Calculated properties

We ran HISS on a vacant O site near the interface of SiO2 on the (001) surface of Si0.75Ge0.25 strained to Si (5.7 Å into the amorphous SiO2 from interface 1, total charge 0, reaction: Si-Si + HF → Si-F + H-Si) (remark: one path at one site in one model; an end point may not be fully relaxed; not checked against measurements) and found that its reverse barrier is 4.35 eV. We ran HSE06-D3(BJ)//r2SCAN+rVV10 with a CCSD(T) cluster correction on the reaction SnH3* + H* → SnH2* + H2(g) (elimination from an adsorbed fragment; the group's H leaves with the other site's H) at two bonded surface atoms (Si-SnH3 and Si-H) on silicon (110) passivated with hydrogen except at the sites involved (1.25 nm² cell) (remark: not checked against measurements; the path's product lies well above the lowest) and found that its reverse barrier from the adsorbed products is 0.20 eV. We ran HSE06-D3(BJ)//r2SCAN+rVV10 on the etch step (*O)3Si(CH3) + Cl(g) → (*O)3Si(CH2•) + HCl(g) (Cl• taking H) on α-cristobalite SiO2(101) slab terminated by 4.9 single Si–OH groups per nm² of surface (1.63 nm² cell) (remark: this method missed its lab check on barriers; semilocal DFT tends to lower or remove radicals' barriers; the product is barely a minimum) and found that its reverse barrier from the adsorbed products is 0.05 eV.